| Compound | Space group | Functional | Energy above hull [meV/atom] | Density [g/cm³] |
|---|---|---|---|---|
| GdMnGe₂O₇ | Cmme | r2SCAN+U | 0.0 | 6.17 |